First-principles data

DFT-PBE predicts that HfZrN2 (P4/nmm) has a D<sub>calc</sub> of 10.35 g/cm3, a nearest-neighbor distance averaged over all atoms of 2.265 Å, an a-axis lattice constant of 3.231 Å, a c-axis lattice parameter of 9.154 Å and a ⟨d⟩ from the Zr site to its 6 NNs of 2.295 Å.

rev-vdW-DF2 gives Mo<sub>2</sub>Sn<sub>2</sub>S<sub>7</sub>Se (#156) a D<sub>calc</sub> of 4.936 g/cm3, a nearest-neighbor distance averaged over all atoms of 2.517 Å, an a-axis lattice constant of 3.497 Å, a c-axis lattice parameter of 23.27 Å and a ⟨d⟩ from the Mo site to its 6 NNs of 2.471 Å.

DFT-PBEsol gives Sn<sub>3</sub>Eu (#221) (remark: not the ground state) a D<sub>calc</sub> of 8.215 g/cm3, a nearest-neighbor distance averaged over all atoms of 3.311 Å, an a-axis lattice constant of 4.683 Å and a ⟨d⟩ from the Eu site to its 12 NNs of 3.311 Å.

DFT-PBEsol gives ordered Cd<sub>0.5</sub>Zn<sub>0.5</sub>S (#160) a D<sub>calc</sub> of 4.588 g/cm3, a nearest-neighbor distance averaged over all atoms of 2.370 Å, an a-axis lattice constant of 3.939 Å, a c-axis lattice parameter of 19.55 Å and a ⟨d⟩ from the S site to its 4 NNs of 2.426 Å.

DFT-PBE predicts that Rb (#1) has a D<sub>calc</sub> of 1.558 g/cm3, a nearest-neighbor distance averaged over all atoms of 4.890 Å, an a-axis lattice constant of 8.315 Å, a b of 8.319 Å, a c-axis lattice parameter of 11.84 Å and a shortest interatomic distance involving Rb of 4.874 Å. As measured, Rb (cubic, Im-3m) has a density of 1.53 g/cm³.

DFT (r2SCAN) predicts that Sn<sub>2</sub>C<sub>5</sub>Si (#156) has a D<sub>calc</sub> of 5.461 g/cm3, a nearest-neighbor distance averaged over all atoms of 1.780 Å, an a-axis lattice constant of 3.240 Å, a c-axis lattice parameter of 10.89 Å and a ⟨d⟩ from the C site to its 4 NNs of 1.923 Å.

DFT-PBEsol gives SbAlN2 (Pmc21) a D<sub>calc</sub> of 4.568 g/cm3, a nearest-neighbor distance averaged over all atoms of 1.911 Å, an a-axis lattice constant of 3.233 Å, a b of 7.895 Å, a c-axis lattice parameter of 5.035 Å and a ⟨d⟩ from the Sb site to its 4 NNs of 2.371 Å.

PBE+D3(BJ) predicts that SnOS (P4/nmm) has a D<sub>calc</sub> of 5.931 g/cm3, a nearest-neighbor distance averaged over all atoms of 2.390 Å, an a-axis lattice constant of 3.543 Å, a c-axis lattice parameter of 7.439 Å and a ⟨d⟩ from the Sn site to its 4 NNs of 2.174 Å. Experiment gives SnOS (phase not stated) a density of 5.31 g/cm³ (experimental, not X-ray).

DFT-PBEsol predicts that HgSe2 (Pa-3) has a D<sub>calc</sub> of 7.886 g/cm3, a nearest-neighbor distance averaged over all atoms of 2.525 Å, an a-axis lattice constant of 6.709 Å and a ⟨d⟩ from the Hg site to its 6 NNs of 2.841 Å.

DFT-PBE gives Cd<sub>3</sub>Se<sub>2</sub>Te (#71) a D<sub>calc</sub> of 6.847 g/cm3, a nearest-neighbor distance averaged over all atoms of 2.851 Å, an a-axis lattice constant of 4.099 Å, a b of 5.895 Å, a c-axis lattice parameter of 12.50 Å and a ⟨d⟩ from the Cd site to its 6 NNs of 2.933 Å.

DFT (r2SCAN) predicts that ZnCaCd<sub>2</sub>Mg<sub>2</sub>S<sub>6</sub> (#8) has a D<sub>calc</sub> of 3.255 g/cm3, a nearest-neighbor distance averaged over all atoms of 2.448 Å, an a-axis lattice constant of 15.19 Å, a b of 4.092 Å, a c-axis lattice parameter of 9.711 Å and a β (conventional cell) of 105.1 °.

DFT (LDA) predicts that NbZrHf<sub>2</sub>O<sub>8</sub> (#25) has a D<sub>calc</sub> of 8.842 g/cm3, a nearest-neighbor distance averaged over all atoms of 2.053 Å, an a-axis lattice constant of 3.532 Å, a b of 3.532 Å, a c-axis lattice parameter of 10.07 Å and a ⟨d⟩ from the Nb site to its 4 NNs of 2.035 Å.

DFT-PBEsol gives FeVGe (#189) a D<sub>calc</sub> of 7.891 g/cm3, a nearest-neighbor distance averaged over all atoms of 2.399 Å, an a-axis lattice constant of 6.348 Å, a c-axis lattice parameter of 3.246 Å and a ⟨d⟩ from the V site to its 11 NNs of 2.647 Å.

DFT (LDA) predicts that WSnO<sub>5</sub> (#107) has a D<sub>calc</sub> of 5.058 g/cm3, a nearest-neighbor distance averaged over all atoms of 1.834 Å, an a-axis lattice constant of 5.231 Å, a c-axis lattice parameter of 9.181 Å and a ⟨d⟩ from the Sn site to its 5 NNs of 1.962 Å.

DFT-PBE gives RbHgSe (Cmcm) a D<sub>calc</sub> of 5.578 g/cm3, a nearest-neighbor distance averaged over all atoms of 3.096 Å, an a-axis lattice constant of 6.720 Å, a b of 9.070 Å, a c-axis lattice parameter of 7.132 Å and a ⟨d⟩ from the Hg site to its 2 NNs of 2.894 Å.

DFT-PBE predicts that In<sub>2</sub>K<sub>2</sub>IClBr<sub>2</sub> (#99) has a D<sub>calc</sub> of 3.661 g/cm3, a nearest-neighbor distance averaged over all atoms of 3.266 Å, an a-axis lattice constant of 5.792 Å, a c-axis lattice parameter of 8.520 Å and a ⟨d⟩ from the K site to its 2 NNs of 3.135 Å.

DFT-PBE gives Mg3CdF8 (Pm-3m) a D<sub>calc</sub> of 4.119 g/cm3, a nearest-neighbor distance averaged over all atoms of 2.210 Å, an a-axis lattice constant of 5.143 Å and a ⟨d⟩ from the Mg site to its 8 NNs of 2.202 Å.

DFT-PBE predicts that SnGeO<sub>3</sub> (#8) has a D<sub>calc</sub> of 5.273 g/cm3, a nearest-neighbor distance averaged over all atoms of 1.908 Å, an a-axis lattice constant of 14.28 Å, a b of 2.969 Å, a c-axis lattice parameter of 7.117 Å and a β (conventional cell) of 92.59 °.

DFT-PBE predicts that InAu<sub>2</sub>Sb (#11) has a D<sub>calc</sub> of 11.32 g/cm3, a nearest-neighbor distance averaged over all atoms of 2.856 Å, an a-axis lattice constant of 5.695 Å, a b of 5.743 Å, a c-axis lattice parameter of 5.745 Å and a β (conventional cell) of 100.2 °.

DFT-PBE gives face-centered cubic Cu (biaxial ε<sub>∥</sub> = -1.5%, (110) plane) a D<sub>calc</sub> of 8.928 g/cm3, a nearest-neighbor distance averaged over all atoms of 2.530 Å, a distance from copper to the closest atom in its first coordination shell of 2.530 Å, a distance from Cu to its farthest first-shell neighbor of 2.612 Å and a lattice strain perpendicular to the (110) planes of 1.710 %. When unstrained Cu (cubic, Fm-3m) is measured, the density is 8.96 g/cm³ (298 K).

DFT-PBEsol gives pyrite-type ZnSe<sub>2</sub> (#205) (-1% [110] uniaxial strain) a D<sub>calc</sub> of 6.122 g/cm3, a nearest-neighbor distance averaged over all atoms of 2.455 Å, a distance from zinc to the closest atom in its first coordination shell of 2.606 Å, a distance from Zn to its farthest first-shell neighbor of 2.635 Å and a mean lateral strain ε<sub>lat</sub> of 0.297 %.

rev-vdW-DF2 predicts that WMoS4 (P-3m1) has a D<sub>calc</sub> of 6.303 g/cm3, a nearest-neighbor distance averaged over all atoms of 2.413 Å, an a-axis lattice constant of 3.168 Å, a c-axis lattice parameter of 24.73 Å and a ⟨d⟩ from the S site to its 3 NNs of 2.413 Å.

DFT-PBE gives SnSrO<sub>3</sub> (#74) a D<sub>calc</sub> of 6.123 g/cm3, a nearest-neighbor distance averaged over all atoms of 2.173 Å, an a-axis lattice constant of 5.792 Å, a b of 8.160 Å, a c-axis lattice parameter of 5.837 Å and a shortest interatomic distance involving Sn of 2.088 Å. Measurements on SnSrO3 (orthorhombic, Pnma) find a density of 6.56 g/cm³ (powder, X-ray density).

DFT-PBE gives InScO<sub>3</sub> (#161) a D<sub>calc</sub> of 5.508 g/cm3, a nearest-neighbor distance averaged over all atoms of 2.091 Å, an a-axis lattice constant of 5.452 Å, a c-axis lattice parameter of 14.60 Å and a ⟨d⟩ from the In site to its 6 NNs of 2.221 Å.